First-principles data

Crystal; Symmetry; Functional; Result
SrCa2(O2)3; I4/mmm, No. 139; r²SCAN; "ε∞ 3.18; lowest optical phonon frequency -201 cm^-1; highest zone-centre vibrational frequency including the LO shift 946 cm^-1"
KScCr2O8; C2/m, No. 12; r²SCAN; "ε∞ 3.27; lowest optical phonon frequency 61 cm^-1; highest zone-centre vibrational frequency including the LO shift 1046 cm^-1; maximum principal refractive index n_max 1.89; max. principal BEC of Sc 5.95 e"
K2LiNbO4; Amm2, No. 38; r²SCAN; "ε∞ 3.53; frequency of the lowest-lying optic mode at the zone centre 140 cm^-1; highest zone-centre vibrational frequency including the LO shift 925 cm^-1; average frequency of the IR-active modes 214 cm^-1"
dysprosium borate; P212121, No. 19; r²SCAN; "ε∞ 3.24; frequency of the lowest-lying optic mode at the zone centre 78 cm^-1; highest zone-centre vibrational frequency including the LO shift 1406 cm^-1"